Calculated properties

Task: estimate the VASP (PBEsol, Makov-Payne) result for three-coordinate oxygen vacancy neighboring silicon and zirconium in the polar HfO2 polymorph at a relative chemical potential Δμ(O) of −1.5 eV.
Answer: relaxation energy E_rel of the first electron 1.21 eV, optical trap depth of the first electron 2.59 eV, effective electron correlation energy U -0.454 eV and E_b 1.07 eV